{"formula": "bare CoSi2(111), ending in a Si-Co-Si trilayer", "case": "surface Co atom (bonded to 7 Si, and to Ti of the adsorbate; 0.5 Å below the adsorbate-free surface's top heavy atom) beside intact adsorbed TiI4, coverage 0.91 per nm²", "xc": "r2SCAN+rVV10", "remark": "partly dissociated, with a bond stretched by over 18%; at best metastable, as a reacted form is lower", "shortest Co–Si bond length [Å]": 2.21, "max. Co-Si bond distance [Å]": 2.43, "substrate–adsorbate bond distance d(Co–Ti) [Å]": 2.39}